Task: estimate the PBE+D3(BJ) result for a 2D sheet of monoclinic diarsenic triselenide (C2/m) (2 layers).
Answer: hole effective mass (harmonic mean over directions) 0.272 m_e

Q: What does r2SCAN give for tetragonal LaScTa2O8 (I-4)?
A: The hole effective mass (harmonic mean over directions) is 1.773 m_e.

Q: What does LDA give for tetragonal Si3GeSn2 (I-4m2) (remark: doubtful: the gap is so narrow that the bands may be inverted)?
A: The hole effective mass (harmonic mean over directions) is 0.070 m_e.

Task: estimate the PBE+D3(BJ) result for a 2D sheet of trigonal ZrSSe (P3m1) (1 layer).
Answer: hole effective mass (harmonic mean over directions) 0.203 m_e

Q: What does PBEsol give for tetragonal Ba4F4BrClI2 (I4mm) (remark: doubtful)?
A: The hole effective mass (harmonic mean over directions) is 1.105 m_e.

Task: estimate the GLLB-SC result for a sheet of In2SeS (P3m1) (4 layers).
Answer: hole effective mass (harmonic mean over directions) 2.205 m_e

Task: estimate the mBJ result for AlNbO4 (I-4m2) (remark: doubtful).
Answer: hole effective mass (harmonic mean over directions) 5.046 m_e

Q: What does r2SCAN give for triclinic Al3InGa2As6 (P1)?
A: The hole effective mass (harmonic mean over directions) is 0.217 m_e.